Calculated properties

PBE+U run on RbK2GdS3 in P213 finished: lattice constant a = 9.450 Å
HSE06@PBE run on cubic TeZn, (001) biaxial strain, ε∥ = +2%, ε⊥ = 0 finished: theoretical band gap = 1.7 eV; vs experiment: unstrained TeZn (cubic, F-43m): band gap = 2.26 eV (300 K)